[PET-MAD-S 1.6 (machine-learned potential)] monoclinic Li₂GaAlO₄ (No. 12), biaxial ε_∥ = +3%, (001) plane: volume = 9 Å³ per atom
[DFT (PBE)] monoclinic PbBi (No. 12), -0.5% [100] uniaxial strain: average DOS within approximately ±0.2 eV of the Fermi level = 0.553 states/eV per atom, strain energy = -0.026 meV per atom, uniaxial tensile stress (negative in compression) = -0.051 GPa
[SevenNet-l3i5 (machine-learned potential)] rhombohedral Ga₇Sb₂As₅ (No. 160): volume = 25 Å³ per atom
[DFT (PBEsol)] WMoO6 (P4212): average electron effective mass = 0.20 m0